* tetragonal AlInSb2 in P4/mmm: GGA-PBEsol energy relative to the composition-weighted average of InSb and AlSb in their Fm-3m forms 31.45 meV/atom